Calculated properties

monoclinic Be₂Ge₂PBiAs₂ (space group C2, No. 5) | SCAN+rVV10 (remark: doubtful: the gap is so narrow that the bands may be inverted) | mean electron mass: 0.36 electron masses
SrZn2 (space group P6/mmm) | HSE06 hybrid DFT | lowest optical phonon at the zone centre (negative if imaginary): 112.0 cm⁻¹
orthorhombic W₂IrNi intermetallic (space group Pmm2, No. 25), +1.5% axial strain in the [100] direction | PET-OMat-S (machine-learned potential) | lowest optical phonon at the zone centre (negative if imaginary): 69.63 cm⁻¹
tetragonal W₂Rh₂CuAl₃ intermetallic (space group P4mm, No. 99) | GGA-PBEsol | volume: 14.2 Å³ per atom
tetragonal potassium indium chloride (K₃In₂Cl₅) (space group I4/mmm, No. 139) | PET-OMat-S (machine-learned potential) | shear modulus (Hill average): 7.81 GPa | Young's modulus (Hill average): 20.12 GPa | elastic constant C11: 25.50 GPa | elastic constant C12: 15.55 GPa | elastic constant C13: 6.22 GPa | elastic constant C33: 35.78 GPa
tetragonal MnFe₂Rh intermetallic (space group I4/mmm, No. 139) | GGA-PBEsol (remark: doubtful) | energy of formation: -0.05 eV per atom
cubic TiNi₂ intermetallic (space group Fd3̄m, No. 227) | r2SCAN meta-GGA | volume: 12.2 Å³ per atom
orthorhombic Rh₂AuZn₃ intermetallic (space group Cmmm, No. 65) | HSE06 hybrid DFT | theoretical band gap: 0.00 eV